Simulation summary

[DFT-PBEsol] Si(001)-(2×1) surface terminated with hydrogen except at the reaction site, band of the umbrella of GeH3 bonded to Ge (2 modes per cell) at the reacting site after the step Ge2H6(g) → GeH3* + GeH3* (at the two atoms of one dimer (bare Ge and bare Ge)), 2.4 nm² cell (remark: not checked against measurements; the product may have lower forms; rough, from few k-points): sum of the two in-plane components of the infrared intensity per cell = 300 km/mol
[rev-vdW-DF2] Q³ α-cristobalite SiO2(101) surface (4.9 SiOH nm⁻²), band of the Si-O stretch of OH bonded to Si (mixed with the motion of the slab's own bonds; the lower in wavenumber of 2 such; one mode per cell) at the reacting site after the step O-H* + SiMe2(NMe2)2 → O-SiMe2(NMe2)* + HNMe2, 1.6 nm² cell (remark: not checked against measurements; the product may have lower forms): infrared intensity per cell for polarization perpendicular to the surface = 34 km/mol